a mean-field microkinetic model on optB88-vdW//rev-vdW-DF2 (worse than guessing on published processes) gives thermally activated (plasma-free) ALD of RuAl on RuAl(100) with Al termination, half-cycles in the order RuH$_{2}$(PF$_{3}$)$_{4}$, Al(CH$_{3}$)$_{3}$ (doses: 10 Pa for 2 s then 100 Pa for 10 s, with 5 s purges) (remark: this model missed its lab check; growth from the precursor alone may be false; the cycles deposit an excess of the co-reactant's metal, with solid AlP favoured; the co-reactant alone keeps depositing its own metal) a net number of Al atoms deposited per unit area per cycle at 400 °C of 2.7 atoms/nm² and a net number of Ru atoms deposited per unit area per cycle at 400 °C of 0.032 atoms/nm².
HSE06 on r²SCAN geometries gives an O atom (bonded to 2 Ga and 2 Zn at 1.89 to 2.07 Å) in a-Ga-Zn-O (cation ratio Ga:Zn = 2:1) (defect-free, quenched sample 1) (remark: such values missed their lab check; a learned potential made the glass) a C_Q(¹⁷O) of 3.43 MHz.
LAK on r²SCAN geometries gives a Ga atom (bonded to 4 O; 3.65 Å from the defect) at an O vacancy (charge +2; the missing O was bonded to 1 In, 2 Ga and 1 Zn; nearest metals Ga at 2.4 Å, Zn at 2.5 Å, In at 2.5 Å, Ga at 2.8 Å and Ga at 3.6 Å) in amorphous In-Ga-Zn oxide (In:Ga:Zn = 1:2:1) (remark: such values missed their lab check; a learned potential made the glass) a NQCC C_Q for Ga-71 of 20.1 MHz.
r²SCAN molecular dynamics predicts that a recoiling Ge atom in SiGe (F-43m) (bonded to 4 Si, 144-atom cell at 0 K, kicked along [1 0.08 0.09], 55° from pointing at a bonded neighbour, on a line that passes 1.4 Å from the Si atom 4.4 Å ahead) has a max. PKA displacement (E$_{PKA}$ = 18.8 eV) of 4.31 Å and a max. PKA displacement (E$_{PKA}$ = 20.6 eV) of 5.96 Å.
r²SCAN-D4//ωB97X-D3(BJ) predicts that the WOCl$_{3}$(AsH$_{3}$) + Cl⁺ + 2e⁻ channel in the electron ionization of gas-phase WOCl$_{4}$(AsH$_{3}$) (remark: not checked against measurements) has a 0 K thermochemical threshold energy of 15.82 eV.
DFT (r2SCAN) predicts that Ge_C at the ESF on the (111) plane in SiC (F-43m) (charge 0) has a Q$_{Bader}$(Ge), site nearest the fault plane of -2.20 e, a nearest-neighbour distance of Ge at the site closest to the fault plane of 2.166 Å, a Bader charge on Ge in the bulk-like region far from the fault of -2.19 e, a shortest bond length of Ge in the bulk-like region away from the fault of 2.163 Å and a defect relaxation volume away from the fault, in the bulk-like region of 16.7 Å3.
transition-state theory on rev-vdW-DF2//r²SCAN+rVV10 predicts that the reaction [C3H8N]* + HfCp(NMe2)3 → NMe2* + [C3H8N]Hf(C5H5)(NMe2)2* (HfCp(NMe2)3 = (cyclopentadienyl)tris(dimethylamido)hafnium) at a full inhibitor layer of trimethylamine (bound by NMe3 → C3H8N* + ½ H2; 3.4 per nm²) on bare W(110) surface (1.48 nm² cell, gas at 10 Pa) (remark: not checked against measurements; from a constrained structure, not a true saddle; with estimated vibrations) has a log k (base 10, k in s⁻¹) for the surface reaction from the adsorbed state at 250 °C of -23.1.
RPBE on rescaled r²SCAN geometries predicts that the hydrogen interstitial ($\mathrm{H_{i}}$) in TiSi$_{2}$ (Cmcm) (under 1 bar of H2, if no compound forms) (remark: not checked against measurements) has a log10 of the hydrogen solubility (atoms per host atom) at 100 °C of -20.0, a log10 of the hydrogen solubility (atoms per host atom) at 400 °C of -12.6 and a log10 of the hydrogen solubility (atoms per host atom) at 800 °C of -9.1.
ωB97M-V/SMD//B3LYP-D4 with no outer waters predicts that the aqueous species Ag(S$_{2}$O$_{3}$)$_{2}$³⁻ (linear, singlet, ligand bound by 2 S; ligand, in any protonation state: thiosulfate) has a HOMO energy of -8.246 eV, a lowest unoccupied MO energy (orbital may be spatially diffuse) of 0.652 eV, an implicit solvation energy of -1505.6 kJ mol⁻¹ and a μ (center-of-mass origin) of 10.58 D.
transition-state theory on r²SCAN+rVV10 gives the reaction Hf(NMe2)4 → HfC8H24N4(H)* (in which the surface's O-H bond parts, with what it took from the surface in brackets; Hf(NMe2)4 = tetrakis(dimethylamido)hafnium) at a full inhibitor layer of chlorotrimethylsilane (bound by SiMe3Cl + H* → SiC3H9* + HCl; 2.5 per nm²), less one molecule per cell, on a-HfO$_{2}$ with an OH site density of 6.7 sites/nm² (1.19 nm² cell, gas at 10 Pa) (remark: not checked against measurements; a product has no bond to the surface, and might desorb; one patch of a glass that a learned potential made; the product can fall back, so it assumes a further step that takes 1 s; with estimated vibrations) a log10 of the net rate per site in s⁻¹ at 150 °C, ignoring competing reactions of -10.5, a log10 of the net rate per site in s⁻¹ at 250 °C, ignoring competing reactions of -12.5 and a log10 of the net rate per site in s⁻¹ at 350 °C, ignoring competing reactions of -13.8.
B3LYP-D4/C-PCM with no outer waters predicts that the aqueous species Fe(C$_{2}$H$_{4}$O$_{7}$P$_{2}$)(H$_{2}$O)$_{4}$²⁻ (octahedral, quintet, ligand bound by 2 phosphoryl O, protonated at alcohol O; ligand, in any protonation state: 1-hydroxyethane-1,1-diphosphonate) has a highest vibrational wavenumber in the harmonic approximation of 3837 1/cm.
LC-ωPBE-D3(BJ)/SMD//B3LYP-D4 gives aqueous Si–O hydrolysis (cluster: Si(OH)$_{3}$-OSi(OH)F$_{2}$, model for: SiO$_{2}$, reagent: H2O, assisting species: H$_{3}$PO$_{4}$) (3 further explicit waters, etchant at 1 mol/L, associative path) (remark: this method missed its lab check) a reactant-complex free energy at 25 °C, referenced to the free reactants of -3.8 kJ mol⁻¹, a ΔG(INT1, adduct) at 25 °C relative to separated reactants of 39.7 kJ mol⁻¹, a G$_{rel}$ of intermediate 2 (adduct, 25 °C, reference: reactants at infinite separation) of 71.5 kJ mol⁻¹ and a G$_{rel}$ of the product complex (25 °C, reference: infinitely separated reactants) of 13.0 kJ mol⁻¹.
DFT (r2SCAN) predicts that He migration by the interstitial mechanism in α-quartz SiO2 (P3221) (path: the lowest for long-range travel along one line, charge 0) (remark: a loosely converged saddle; an unconfirmed saddle; not checked against measurements) has a lowest principal value of the elastic dipole difference, saddle point minus orientation-averaged ground state (positive = expansive) of -2.0 eV, an intermediate principal value of the saddle-point elastic dipole tensor relative to the orientation-averaged ground state (positive = expansive) of -0.5 eV and a largest eigenvalue of ΔP$_{ij}$ = P$_{ij}$(saddle) − ⟨P$_{ij}$(ground state)⟩ averaged over orientations (positive for lattice expansion) of 2.6 eV.
r²SCAN + T-matrix and Boltzmann transport gives interstitial Mg in diamond cubic Si (Fd-3m) (charge +2, no free-carrier scattering, 1e20 defects/cm³) (remark: this method missed its lab check on dopants that give free carriers) an average rate of phonon scattering by defects at 1 THz from bond-stiffness changes alone of 0.012 ns⁻¹, an average rate of phonon scattering by defects at 1.5 THz from bond-stiffness changes alone of 0.069 ns⁻¹, an average rate of phonon scattering by defects at 2 THz from bond-stiffness changes alone of 0.25 ns⁻¹, an average rate of phonon scattering by defects at 3 THz from bond-stiffness changes alone of 2.5 ns⁻¹, an average rate of phonon scattering by defects at 4 THz from bond-stiffness changes alone of 31 ns⁻¹ and an average rate of phonon scattering by defects at 6 THz from bond-stiffness changes alone of 94 ns⁻¹.
B2GP-PLYP-D3(BJ)//ωB97X-D3(BJ) predicts that gaseous Ti(vinyl)(OMe)3 (name: trimethoxo(vinyl)titanium) (remark: not checked against measurements) has a vertical ionization potential of 9.21 eV, an adiabatic ionisation energy of 7.92 eV, an electron affinity (adiabatic) of 0.30 eV and an anion VDE of 1.03 eV.
r²SCAN+rVV10 predicts that a full inhibitor layer of hexafluoroacetylacetone (enol) (bound by Hhfac + NH2* → C5HO2F6* + NH3) on amorphous Si$_{3}$N$_{4}$ with surface densities of 4.3 NH$_{2}$ and 4.3 NH per nm² (1.16 nm² cell, 1.7 molecules per nm²) (remark: one patch of a glass that a learned potential made; the slab has a lower form) has a highest occupied state of the slab referenced to the vacuum level of -5.36 eV and a slab CBM vs. vacuum of -3.85 eV.
PBEsol on r²SCAN+rVV10 geometries predicts that Y_Zr–V_O pair at the 180° (010) DW in polar o-phase ZrO$_{2}$ (Pca2_1) (with the tetragonal pattern reversed and the polar layers in register, which is locally Pbca, charge +1, defect at (0, 0, 0) and (-0.25, -0.25, -0.25) of the non-polar parent's cell, 3-fold O site, one defect per 54 Å² of wall) (remark: not checked against measurements; uncorrected for its images' field, which can attract the wall) has a defect binding energy at the domain wall, where positive values favour binding of -0.011 eV and a magnitude of the energy change of the defect from one domain to the other of 0.617 eV.
DD-PBE0 predicts that fluorine incorporated in place of oxygen in an amorphous oxide of In, Ga and Zn in the atomic ratio 2:1:1 (at an O site originally bonded to Ga at 1.83 Å, Ga at 1.84 Å, Zn at 2.03 Å, Fermi level at the conduction band minimum, against ½F2 and ½O2) (remark: a learned potential made the glass; not checked against measurements; one site in one model; includes a lasting rearrangement of the glass) has a ΔE$_{f}$ (charge -1) of 0.45 eV.
RPBE//rev-vdW-DF2 predicts that bond cleavage in SiIOH* yielding OH* and SiI* on a hexagonal MoSi$_{2}$(10-11) surface terminated by Si atoms has a barrier height from the adsorbed reactant to the transition state of 0.15 eV.
ωB97M-V/SMD//B3LYP-D4 gives aqueous-phase scission of the silicon–germanium bond in SiH(GeH$_{3}$)(OH)-GeH$_{3}$ (a molecular model for SiGe) by the HF$_{2}$⁻ ion (3 further explicit waters, etchant at 1 mol/L, associative path) (remark: this method missed its lab check) a Gibbs energy at 25 °C of the third reaction intermediate (bond broken, new group bonded to the center) minus that of the separated reactants of 31.5 kJ mol⁻¹ and a G$_{rel}$ of the product complex (25 °C, reference: infinitely separated reactants) of -93.1 kJ mol⁻¹.
rev-vdW-DF2 predicts that the BCl(a) → B(a) + Cl(a) dissociation step on the Rh(211) facet (remark: this method missed its lab check) has a barrier height from the adsorbed reactant to the transition state of 0.26 eV.
r²SCAN on r²SCAN+rVV10 geometries gives the reaction Si-CH3 + NH3 → Si-NH2 + CH4 of one molecule with one Si-CH3 bond in low-k organosilicate glass (SiCOH) with a 1:1 CH3:Si ratio (Si$_{22}$C$_{22}$O$_{33}$H$_{66}$ supercell) (at one 1.84 Å bond picked for a low product, with the attacked Si bonded to 3 O and 1 C, and the leaving C to 3 H and 1 Si at angles of 110°, 112° and 112° to the bond) (remark: the same calculation in r2SCAN+rVV10 missed its lab check on reaction energies; the glass is a bond-switching model) a reaction energy ΔE (from the isolated molecule and bare glass, byproduct released as gas, negative if favorable) of -0.84 eV.
transition-state theory on rev-vdW-DF2//r²SCAN+rVV10 gives HfCl4 adsorbed on a full inhibitor layer of aniline (bound by aniline → C6H6N* + H*; 2.7 per nm²) on adsorbate-free (010) face of NiSi (Miller indices referred to the Pnma cell with b shortest) (1.13 nm² cell, gas at 10 Pa) (remark: not checked against measurements; the slab has a lower form; with estimated vibrations) a log10 θ$_{mol}$,eq (fractional, non-reactive) at 250 °C of -5.0.
CCSD(T)//PBE0-D3(BJ) gives the gas-phase reaction GaH2(SMe) → GaH + MeSH (remark: not checked against measurements) a ΔH_298K for the reaction of 148.4 kJ mol⁻¹.
hybrid DFT (HSE06) predicts that an In atom (bonded to 5 O at 2.07 to 2.29 Å; 4.8 Å into the amorphous InGaZn4O7 from the interface) in a stack of non-crystalline HfO$_{2}$ layer over a non-crystalline InGaZn$_{4}$O$_{7}$ underlayer (remark: one small model of the interface) has a ground-state IAO charge of In of 1.10 e.
HSE06-D3(BJ)//r²SCAN+rVV10 predicts that the reaction O-H* + MoO2Cl2 → O-MoOCl2(OH)* at a full inhibitor layer of butylphosphonic acid (bound by BuPO3H2 + OH* → PC4H10O3* + H2O; 4.7 per nm²), less one molecule per cell, on a-Ta$_{2}$O$_{5}$ with an OH site density of 4.7 sites/nm² (1.27 nm² cell) (remark: not checked against measurements; a surface atom is drawn up, over an unknown barrier; one patch of a glass that a learned potential made; the reference layer relaxed to a lower form; the slab has a lower form) has an adsorbed-product state energy with respect to the isolated reactants of -0.14 eV.
LAK on r²SCAN geometries predicts that an O atom (neighbours Zn at 1.85 Å (which has 3 O), Ga at 1.88 Å (4 O), In at 2.27 Å (6 O); 3.18 Å from the defect) at an O vacancy (charge +1; the missing O was bonded to 1 In, 1 Ga and 2 Zn; nearest metals In at 1.6 Å, Zn at 2.3 Å, Zn at 2.5 Å, Ga at 2.7 Å and Zn at 3.5 Å) in amorphous mixed oxide of indium, gallium and zinc in the atomic proportions 1:1:2 (remark: a learned potential made the glass; this form is never the stable one in HSE06) has a s contribution to the local spin moment in the PAW sphere of 0.002 electrons and a p component of the local spin magnetization in the PAW sphere of 0.072 electrons.
harmonic transition-state theory on r²SCAN+rVV10//rev-vdW-DF2 predicts that O loss from RuO(MeC(NMe)2)* on Ru(10-15) giving Ru(MeC(NMe)2)* + O* (Me-amd: N,N'-dimethylacetamidinate) (remark: the same calculation in rev-vdW-DF2 missed its lab check on barriers) has a log10(k$_{f}$/s⁻¹) at 200 °C of 7.1, a log10(k$_{f}$/s⁻¹) at 300 °C of 8.1, a log10(k$_{f}$/s⁻¹) at 400 °C of 8.8 and a log10 k$_{b}$ (s⁻¹ per site, unit coverages) at 300 °C of 4.5.
DFT (r2SCAN) predicts that silver substituting for aluminum (AgAl) in InAl$_{3}$P$_{4}$ (P-43m) (an ordered alloy) (remark: the spin is unsure) has a number of unpaired spins in charge state +1 of 1, a number of unpaired spins in charge state -1 of 1, a number of unpaired spins in charge state -2 of 0.0 and an Ag site-projected magnetic moment inside the PAW augmentation sphere, defect charge +1 of 0.10 Bohr magnetons.
ωB97M-V//r²SCAN+rVV10 predicts that the reaction Mg(Me2amd)* + H(Me2amd)(g) → Mg(Me2amd)2* + H* (on O) (Me2amd = N,N'-dimethylacetamidinate) at a top Mg atom (originally bonded to 5 O) on MgO(100) at zero adsorbate coverage (1.41 nm² cell) (remark: not checked against measurements; a state may be metastable) has an energy of reaction for ligand uptake of -0.34 eV.
harmonic transition-state theory on optB88-vdW//rev-vdW-DF2 gives the reaction MoCp2Cl2* + Al* → MoCp2Cl* + AlCl* on Mo(110) (remark: the same calculation in rev-vdW-DF2 missed its lab check on barriers; further bonds break past the saddle) a log10 of the forward rate constant in s⁻¹ at 200 °C, per site at unit coverages of 12.1, a log10 of the forward rate constant in s⁻¹ at 300 °C, per site at unit coverages of 12.3, a log10 of the forward rate constant in s⁻¹ at 400 °C, per site at unit coverages of 12.5 and a log10 k$_{b}$ (s⁻¹ per site, unit coverages) at 300 °C of -12.7.
r²SCAN+rVV10 gives Pca2_1 Hf$_{0.5}$Zr$_{0.5}$O$_{2}$:(La,Ga) with 6.25% La and 6.25% Ga on the cation sublattice and 3.12% charge-compensating V_O on the O sublattice (stress-free, one quasi-random Hf14Zr14La2Ga2O62 cell, uniform polarization reversal with the polar and spacer layers swapping roles) a volume per cation site at the transition state of 33.96 Å3 and a computed bandgap energy (at the transition state) of 4.10 eV.